Computed values

1. NpHBr5 in No. 15: r2SCAN+rVV10 in-plane electron effective mass 6.5 mₑ, DOS effective mass md* of the conduction band 10 mₑ, CB effective density of states at 300 K 8.3e+20 cm^-3, spacing of the two lowest conduction bands in the spin channel of the CBM 0.00 eV, spin splitting between the conduction band edges 0.73 eV, effective mass of holes 3.2 mₑ
2. Mg3PdAg2 in No. 123: r2SCAN reflectance trough wavelength 490 nm, reflectance R(λ_dip) 67 %
3. Fe4Al3Si in No. 123: r2SCAN (remark: metallic, and in good metals electrons carry most of the heat) bulk modulus divided by modulus of rigidity 1.54, longitudinal wave velocity 7.30 km s⁻¹, transverse wave speed cT 4.31 km s⁻¹, average sound velocity 4.77 km s⁻¹, ΘD 623 K, minimal lattice thermal conductivity (k_min) 1.7 W/(m·K)
4. LiGaVO4 in No. 12: r2SCAN+U principal EFG component Vzz at the Li site -0.024 ×10²¹ V/m², ηQ(Li) 0.42, abs(CQ) for Li 0.023 MHz, position of the highest-frequency peak in the lithium NQR spectrum 0.012 MHz, principal EFG component Vzz at the Ga site -4.99 ×10²¹ V/m², ηQ(Ga) 0.41
5. La2Au2Si3 in No. 63: r2SCAN E_form -0.76 eV/atom
6. EuPt2As2 in No. 129: r2SCAN Eu-5d N(EF) per eV per Eu atom 0.42, Eu-4f N(EF) per eV per Eu atom 1.08, Pt-5d N(EF) per eV per Pt atom 0.44, As-4s N(EF) per eV per As atom 0.080, As-4p N(EF) per eV per As atom 0.44
7. Cu18Ga in No. 148: r2SCAN ⟨V_Bader⟩(Cu) 11.5 Å^3, ⟨V_Bader⟩(Ga) 12.4 Å^3
8. Zr2CoGe in No. 11: r2SCAN stiffness coefficient c44 92.5 GPa, stiffness coefficient c55 61.4 GPa, stiffness coefficient c66 90.5 GPa, stiffness coefficient c15 4.3 GPa, stiffness coefficient c25 -11.8 GPa, stiffness coefficient c35 18.8 GPa
9. Sc2GeSe in R-3m: r2SCAN abs(CQ) for Ge 6.31 MHz, position of the highest-frequency peak in the germanium NQR spectrum 1.05 MHz, principal EFG component Vzz at the Se site -0.90 ×10²¹ V/m², ηQ(Se) 0.00
10. Nb2W3Mo3 in No. 71: r2SCAN number of 4d electrons per niobium atom in filled states 4.2, mean energy of the filled niobium 4d states measured from the Fermi level -2.41 eV, number of 5d electrons per tungsten atom in filled states 4.9, mean energy of the filled tungsten 5d states measured from the Fermi level -2.65 eV, number of 4d electrons per molybdenum atom in filled states 5.2, mean energy of the filled molybdenum 4d states measured from the Fermi level -2.62 eV
11. AgPSe2 in No. 19: r2SCAN+rVV10 principal EFG component Vzz at the Ag site 14.0 ×10²¹ V/m², ηQ(Ag) 0.61, principal EFG component Vzz at the P site -9.52 ×10²¹ V/m², ηQ(P) 0.29
12. VCrAlC in P-6m2: r2SCAN bulk modulus K 169 GPa; vs lab value: VCrAlC (MAX 211, P63/mmc): bulk modulus = 219 GPa (anvil cell compression)
13. KAs4O6(N3) in No. 191: r2SCAN E_form -0.98 eV/atom
14. cubic perovskite LAO: r2SCAN number of 5d electrons per lanthanum atom in filled states 1.1, normalized first moment of the occupied La 5d projected density of states about the VBM -2.64 eV, number of 4f electrons per lanthanum atom in filled states 0.2, normalized first moment of the occupied La 4f projected density of states about the VBM -1.63 eV, number of 3p electrons per aluminum atom in filled states 0.6, normalized first moment of the occupied Al 3p projected density of states about the VBM -3.98 eV
15. HfRh6As4 in No. 187: r2SCAN reflectivity for light of wavelength 450 nm 48 %, reflectivity for light of wavelength 550 nm 49 %, reflectivity for light of wavelength 633 nm 49 %, reflectivity for light of wavelength 650 nm 48 %
16. Mn in Im-3m: r2SCAN Drude plasma frequency 5.94 eV, rms band velocity at the Fermi level 5.35 ×10⁵ m/s, resistivity–mean free path product (ρλ) 7.67 ×10⁻¹⁶ Ω m²